Calculated properties

PBE0-D3(BJ)//ωB97X-D3(BJ) predicts that the gas-phase oxidative addition Rh(CH2CHCH2)(CO)2 + GeH4 → RhH(CH2CHCH2)(GeH3)(CO)2 (remark: the same calculation in ωB97M-V missed its lab check on activation energies; part of the path wasn't followed, so the barrier may be higher) has an enthalpy of activation at 298 K measured from the separated reactants along the singlet path of 3.5 kJ/mol.
ωB97M-V//ωB97X-D3(BJ) gives the gas-phase ligand exchange Pt(CH3)2(cod) + SiH2Cl2 → PtH(CH3)(cod) + SiHCl2CH3 (cod: 1,5-cyclooctadiene) (remark: not checked against measurements; part of the path wasn't followed, so the barrier may be higher) an enthalpy of the singlet transition state for step 1 of 2 relative to the separated reactants at 298 K of 44.5 kJ/mol.
PBE0-D3(BJ)//ωB97X-D3(BJ) predicts that the gas-phase ligand exchange Ru(CH3)Cp(CO)2 + Al(CH3)3 → Ru(CH3)2(CO)2 + Al(CH3)2Cp (remark: not checked against measurements) has an enthalpy of the singlet transition state for step 1 of 2 relative to the separated reactants at 298 K of 100.4 kJ/mol.
CCSD(T)//ωB97X-D3(BJ) gives the bimolecular oxidative-addition reaction between IrCl3(g) and SiH2Cl2(g) producing IrH(SiHCl2)Cl3(g) (remark: the same calculation in ωB97M-V missed its lab check on activation energies; strong spin-orbit coupling is left out; its basis overbinds saddles with such heavy atoms, so the barrier is probably too low) an enthalpy change from the isolated reactants to the transition state of step 1 of 2 on the S = 1 surface at 298 K of -24.2 kJ/mol.
PW6B95-D3(BJ)//ωB97X-D3(BJ) gives the gas-phase ligand exchange Ir(acac)(cod) + AlI3 → Ir(cod)I + Al(acac)I2 (acac: acetylacetonate, cod: 1,5-cyclooctadiene) (remark: not checked against measurements) an enthalpy of the singlet transition state for step 1 of 2 relative to the separated reactants at 298 K of -79.4 kJ/mol.
r2SCAN-D4//ωB97X-D3(BJ) predicts that Nb(CH3)3Cl2 + BH3 → NbH(CH3)2Cl2 + BH2CH3 (gas-phase ligand exchange) (remark: not checked against measurements; part of the path wasn't followed, so the barrier may be higher) has an enthalpy of activation at 298 K measured from the separated reactants along the singlet path of 17.9 kJ/mol.
PBE0-D3(BJ)//ωB97X-D3(BJ) gives gas-phase abstraction from HfF4 by SiCl3 to form HfF3 and SiCl3F (remark: the same calculation in ωB97M-V missed its lab check on activation energies; the saddle lies below the separated products; part of the path wasn't followed, so the barrier may be higher; strong spin-orbit coupling is left out) a transition-state enthalpy at 298 K (relative to the separated reactants, doublet path) of 22.5 kJ/mol.
CCSD(T)//ωB97X-D3(BJ) gives the gas-phase oxidative addition Ni(CO)3 + PH3 → NiH(PH2)(CO)3 (remark: the same calculation in ωB97M-V missed its lab check on activation energies; a large T1 diagnostic; a far lower saddle may exist; its basis overbinds saddles with such heavy atoms, so the barrier is probably too low) an enthalpy of the singlet transition state for step 2 of 2 relative to the separated reactants at 298 K of 97.9 kJ/mol.
PBE0-D3(BJ)//ωB97X-D3(BJ) predicts that the gas-phase ligand exchange between Hf(N(CH3)2)4 and SiH2Cl2 yielding Hf(N(CH3)2)3(SiHCl2) and HN(CH3)2 (remark: not checked against measurements; part of the path wasn't followed, so the barrier may be higher) has an enthalpy of the singlet transition state for step 1 of 2 relative to the separated reactants at 298 K of 46.6 kJ/mol.
PBE0-D3(BJ)//ωB97X-D3(BJ) gives the gas-phase ligand exchange Sc(MeCp)3 + Al(CH3)3 → Sc(MeCp)2(CH3) + Al(MeCp)(CH3)2 (remark: not checked against measurements) an enthalpy of the singlet transition state for step 1 of 2 relative to the separated reactants at 298 K of 0.7 kJ/mol.
PW6B95-D3(BJ)//ωB97X-D3(BJ) gives SiH(OCH3)3 + SiH4 → SiH2(OCH3)2 + SiH3OCH3 (gas-phase ligand exchange) (remark: not checked against measurements; part of the path wasn't followed, so the barrier may be higher) an enthalpy of activation at 298 K measured from the separated reactants along the singlet path of 94.8 kJ/mol.
ωB97M-V//ωB97X-D3(BJ) predicts that the gas-phase ligand exchange RuCl4 + AlI3 → RuCl3I + AlClI2 (remark: not checked against measurements; a ground state's spin is unsure) has an enthalpy of the singlet transition state for step 2 of 2 relative to the separated reactants at 298 K of -83.0 kJ/mol.
r2SCAN-D4//ωB97X-D3(BJ) predicts that the gas-phase oxidative addition Ru(dmbd)(CO)2 + PH3 → RuH(dmbd)(PH2)(CO)2 (dmbd: 2,3-dimethylbutadiene) (remark: the same calculation in ωB97M-V missed its lab check on activation energies; a lower saddle may exist) has an enthalpy of the singlet transition state for step 2 of 2 relative to the separated reactants at 298 K of -47.3 kJ/mol.
PW6B95-D3(BJ)//ωB97X-D3(BJ) (ωB97X-V for some structures) predicts that the bimolecular oxidative-addition reaction between MoI4(g) and Si2H6(g) producing Mo(SiH3)2I4(g) (remark: the same calculation in ωB97M-V missed its lab check on activation energies; DFT didn't confirm the whole path; spin-contaminated) has an enthalpy of the singlet transition state for step 1 of 2 relative to the separated reactants at 298 K of 6.0 kJ/mol.
PBE0-D3(BJ)//ωB97X-D3(BJ) predicts that WO(CH3)3F + Al(CH3)3 → WO(CH3)4 + Al(CH3)2F (gas-phase ligand exchange) (remark: not checked against measurements; a lower saddle may exist) has an enthalpy of the singlet transition state for step 2 of 2 relative to the separated reactants at 298 K of -18.5 kJ/mol.
PBE0-D3(BJ)//ωB97X-D3(BJ) predicts that the gas-phase ligand exchange Ir(acac)3 + BH3 → IrH(acac)2 + BH2OC(CH3)(CHC(CH3)(O)) (acac: acetylacetonate) (remark: not checked against measurements) has an enthalpy of the singlet transition state for step 2 of 2 relative to the separated reactants at 298 K of -43.4 kJ/mol.
r2SCAN-D4//ωB97X-D3(BJ) predicts that the gas-phase ligand exchange Ir(acac)(cod) + Al(CH3)3 → Ir(CH3)(cod) + Al(acac)(CH3)2 (acac: acetylacetonate, cod: 1,5-cyclooctadiene) (remark: not checked against measurements; a lower saddle may exist) has an enthalpy of the singlet transition state for step 1 of 2 relative to the separated reactants at 298 K of -50.5 kJ/mol.
r2SCAN-D4//ωB97X-D3(BJ) predicts that the gas-phase ligand exchange between Sc(N(CH3)2)3 and Si2H6 yielding Sc(N(CH3)2)2(SiH3) and SiH3N(CH3)2 (remark: not checked against measurements) has an enthalpy of the singlet transition state for step 2 of 2 relative to the separated reactants at 298 K of -18.4 kJ/mol.
r2SCAN-D4//ωB97X-D3(BJ) gives Co(CH2CHCH2)(CO)3 + AlI3 → CoI(CO)3 + Al(CH2CHCH2)I2 (gas-phase ligand exchange) (remark: not checked against measurements) an enthalpy of the singlet transition state for step 1 of 2 relative to the separated reactants at 298 K of 32.6 kJ/mol.
PBE0-D3(BJ)//ωB97X-D3(BJ) gives the gas-phase ligand exchange Rh(acac)(cod) + Al(CH3)2Cl → Rh(cod)Cl + Al(acac)(CH3)2 (acac: acetylacetonate, cod: 1,5-cyclooctadiene) (remark: not checked against measurements) an enthalpy of the singlet transition state for step 1 of 2 relative to the separated reactants at 298 K of -39.2 kJ/mol.
PBE0-D3(BJ)//ωB97X-D3(BJ) gives the bimolecular oxidative-addition reaction between Ru(CH2CHCH2)2(g) and Si2H6(g) producing Ru(CH2CHCH2)2(SiH3)2(g) (remark: the same calculation in ωB97M-V missed its lab check on activation energies) an enthalpy of the singlet transition state for step 2 of 2 relative to the separated reactants at 298 K of -129.2 kJ/mol.
PBE0-D3(BJ)//ωB97X-D3(BJ) predicts that the reaction of Ta(NH2)Br4 with NH3 to form Ta(NH2)2Br3 and HBr in the gas phase (remark: the same calculation in ωB97M-V missed its lab check on activation energies) has an enthalpy of the singlet transition state for step 1 of 2 relative to the separated reactants at 298 K of 16.5 kJ/mol.
PBE0-D3(BJ)//ωB97X-D3(BJ) gives the gas-phase ligand-transfer reaction leading from MoCl5 + Al(N(CH3)2)3 to Mo(N(CH3)2)Cl4 + Al(N(CH3)2)2Cl (remark: not checked against measurements) a transition-state enthalpy at 298 K relative to the separated reactants, doublet path, step 2 of 2 of -123.6 kJ/mol.
PBE0-D3(BJ)//ωB97X-D3(BJ) predicts that the bimolecular oxidative-addition reaction between RhCl(CO)(g) and Cl2(g) producing RhCl3(CO)(g) (remark: the same calculation in ωB97M-V missed its lab check on activation energies; DFT didn't confirm the whole path; spin-contaminated; a lower saddle may exist; part of the path wasn't followed, so the barrier may be higher) has an enthalpy of activation at 298 K measured from the separated reactants along the singlet path of -68.0 kJ/mol.